Calculated properties

* orthorhombic NiMnSbO6 in Cmmm, orthorhombic: r²SCAN largest atomic moment 2.57 μB, magnetisation 0.51 T, size of the spin polarisation at Fermi level 100 %, lead of parallel spins over the best other order 8 meV per magnetic atom
* tetragonal Ce2RhPt4Si3 in P4/nmm, tetragonal: r²SCAN (remark: the magnetic order is undecided) largest atomic moment 0.89 μB, magnetisation 0.04 T, size of the spin polarisation at Fermi level 17 %
* LiMnVO4 in Cmcm: r²SCAN+rVV10 largest atomic moment 4.04 μB, magnetisation 0.00 T, lead of parallel spins over the best other order -19 meV per magnetic atom
* cubic Sr4CuFe3O12 in Im-3m, cubic: r²SCAN largest atomic moment 2.80 μB, magnetisation 0.49 T, size of the spin polarisation at Fermi level 9 %
* monoclinic NaFe3TiO7 in C2, monoclinic: r²SCAN+U largest atomic moment 3.95 μB, magnetisation 0.00 T, lead of parallel spins over the best other order -243 meV per magnetic atom
* monoclinic Rb2ReO4 in C2/m, monoclinic: r²SCAN largest atomic moment 0.28 μB, magnetisation 0.00 T, lead of parallel spins over the best other order -3 meV per magnetic atom
* CsCrAs in P4/nmm: r²SCAN+rVV10 largest atomic moment 3.36 μB, magnetisation 0.00 T, size of the spin polarisation at Fermi level 0.0 %, lead of parallel spins over the best other order -17.3 meV per magnetic atom
* monoclinic RbPdF4 in C2/c, monoclinic: r²SCAN largest atomic moment 0.52 μB, magnetisation 0.00 T, lead of parallel spins over the best other order -90.9 meV per magnetic atom